Calculated properties

* GdB2, thin (11-20)-oriented layer, approximately 8 Å thick: DFT-PBEsol magnetization M 2.36 μ_B/atom
* Zn2NiFe (space group No. 123), (110) slab, d_slab = 5.5 Å: DFT-PBEsol magnetization M 0.55 μ_B/atom
* CoIr2 (space group No. 12), (100) slab, d_slab = 4.7 Å: DFT-PBEsol magnetization M 0.43 μ_B/atom
* Mn5Si (space group No. 189), (10-10) slab, d_slab = 11.0 Å: DFT-PBEsol (remark: doubtful) magnetization M 0.03 μ_B/atom
* CuNi8 (space group No. 139), (110) slab, d_slab = 5.2 Å: DFT-PBEsol magnetization M 0.63 μ_B/atom
* MnAl3 (space group P42/mnm), (100) surface, 9.3 Å film: r2SCAN+rVV10 magnetization M 0.54 μ_B/atom
* In2Pd4Ti3 (space group No. 164), (10-10) slab, d_slab = 3.8 Å: DFT-r2SCAN magnetization M 0.41 μ_B/atom
* Co2NbSc (space group No. 123), (110) slab, d_slab = 8.6 Å: DFT (LDA) magnetization M 0.00 μ_B/atom
* MoRbPO5Cl (space group No. 129), (100) slab, d_slab = 12.9 Å: DFT (LDA) magnetization M 0.11 μ_B/atom
* Pt2MnZr (space group No. 119), (100) slab, d_slab = 5.9 Å: DFT-PBEsol magnetization M 0.93 μ_B/atom
* Nb2Cu3O8 (space group No. 2), (001) slab, d_slab = 17.3 Å: DFT-PBEsol (remark: not the ground state) magnetization M 0.22 μ_B/atom
* Ni3CoFe (space group No. 63), (001) slab, d_slab = 3.5 Å: DFT-PBEsol magnetization M 1.37 μ_B/atom
* NiRh2Co5 (space group No. 8): DFT-r2SCAN magnetization M 1.45 μ_B/atom
* VTiNb2O8 (space group No. 44): DFT-HSE06 magnetization M 0.25 μ_B/atom
* HgCuO2 (space group No. 12): DFT-PBEsol magnetization M 0.10 μ_B/atom
* RhIr2, thin (001)-oriented layer, ~11 Å thick, outermost Rh replaced by Co: v2-sregTM magnetization M 0.28 μ_B/atom
* CoFe8 (space group No. 139), (110) slab, d_slab = 11.9 Å: DFT-PBEsol magnetization M 2.33 μ_B/atom
* Mn3Si4 (space group No. 139), (001) slab, d_slab = 9.2 Å: DFT-PBEsol magnetization M 0.00 μ_B/atom
* Ni2PtFe (space group No. 139): DFT-PBEsol magnetization M 1.14 μ_B/atom
* PbFe2Sr2BaO9 (space group No. 164): DFT-r2SCAN magnetization M 0.53 μ_B/atom
* NiPdCo (space group No. 12), (100) slab, d_slab = 15.9 Å: DFT-HSE06 magnetization M 1.10 μ_B/atom
* Ni2PdFeB2 (space group No. 42): DFT-PBEsol magnetization M 0.31 μ_B/atom
* Zn6Ni5Mn (space group No. 71), (001) slab, d_slab = 16.9 Å: DFT-PBEsol magnetization M 0.29 μ_B/atom
* VCa6S7O (space group No. 107): DFT-PBEsol magnetization M 0.07 μ_B/atom